Simulation summary

- BaSrHf2O6 [P4/mmm], -1% uniaxial strain along [001]: CHGNet 0.3.0+D3(BJ) (machine-learned potential) total energy per atom referenced to zero strain 1.194 meV atom⁻¹, σ_uniaxial (tensile > 0) -2.756 GPa
- Al2B4N5P [Cm], at 1.5 GPa: r²SCAN+rVV10 V/N 11.5 A^3/atom
- cubic Al₄AsN₃ [P4̄3m, no. 215]: DFT-PBEsol formation energy -0.87 eV atom⁻¹
- Fe2TiO5 [Cmc21], +1.5% uniaxial strain along [100]: PET-OMat-S (machine-learned potential) total energy per atom referenced to zero strain 1.345 meV atom⁻¹, σ_uniaxial (tensile > 0) 2.154 GPa
- alpha-quartz silicon dioxide, ε_biax = -1% in the (0001) plane: PET-OMat-S+D3(BJ) (machine-learned potential) total energy per atom referenced to zero strain 0.723 meV atom⁻¹, average of the two in-plane principal stresses (tension taken as positive) -0.938 GPa
- orthorhombic Ti₂ScKO₆ [Pmm2, no. 25]: DFT-PBEsol unit-cell parameter a 3.423 Å, length of lattice vector b 7.475 Å, unit cell dimension c 4.808 Å, calculated density 3.722 g/cm3, mean nearest-neighbor separation 1.947 Å, d_min(K–first shell) 2.568 Å
- MgSnS2, sheet, +1% uniaxial strain along a shortest lattice vector: GLLB-SC (remark: doubtful) harmonic mean of the directional hole effective masses 1.649 m_0
- GaV₂N MAX phase, uniaxial ε_[0001] = +2%, ε_⊥ = 0: r²SCAN+rVV10 computed bandgap 0.00 eV
- orthorhombic Zr₂TiHfS₈ [C222, no. 21]: MACE-MPA-0 (machine-learned potential) V/N 23.0 A^3/atom
- tetragonal Sn₂FeSr₂O₇ [P4̄2₁m, no. 113]: PBE+U formation energy -2.29 eV atom⁻¹
- orthorhombic Sn₂CdPb₃Te₆ [Cmmm, no. 65]: WC computed bandgap 0.00 eV
- GaAl4P5 [Imm2], +1% uniaxial strain along [010], other dimensions held: DFT (LDA) (remark: doubtful) electron effective mass m* 0.33 m_0